First-principles data

* Nb2WMo [Fm-3m]: PBEsol electronic density of states near the Fermi level (within about 0.2 eV) 0.574 states/eV per atom, average band velocity magnitude at EF 8.308 10⁵ m/s, Voigt–Reuss–Hill shear modulus 89.74 GPa, VRH Young's modulus 239.6 GPa, elastic stiffness coefficient c11 405.8 GPa, elastic stiffness coefficient c12 160.2 GPa
* BrF6Rb [#166]: optB88-vdW mean atomic volume 16.1 Å³ per atom
* lead tantalum oxide PbTa2O6 [#123]: r²SCAN lowest zone-centre optic mode frequency (negative when imaginary) -57.14 cm^-1
* OsSeTe [#31]: PBEsol incompressibility 147 GPa
* HfPtSSe3 [P3m1], +4.5% biaxial strain in the (0001) plane: r2SCAN+D3(BJ) strain energy Es 45.76 meV atom⁻¹, average in-plane stress (tensile positive) 6.799 GPa
* ZnGeN2 [R-3m]: PBEsol incompressibility 215 GPa
* GeO4Si [#65], biaxial ε∥ = +0.8%, (010) plane: rigid-ion Morse (force field) mean atomic volume 9.0 Å³ per atom
* zinc cadmium mercury selenide Zn2CdHgSe4 [#121]: PBEsol elastic stiffness coefficient c33 76.54 GPa, elastic stiffness coefficient c44 28.85 GPa, ω_max(Γ) of the simulation cell 204.9 cm^-1, Poisson's ratio νH in the Hill approximation 0.342, longitudinal acoustic velocity (polycrystalline average) 3.691 km s⁻¹, S-wave velocity of the polycrystalline material 1.809 km s⁻¹